Calculated properties

formula & space group & system & theory & result \\
\hline
ZrWN & P4/nmm & neutral N interstitial, 24-atom cell & optPBE-vdW & electronic density of states near the Fermi level (within about 0.4 eV) 0.704 states/eV per atom \\
HfPt$_3$Pd$_4$(010) surface & Immm, No. 71 & film thickness 9.9 Å & r²SCAN & workfunction 4.9 eV \\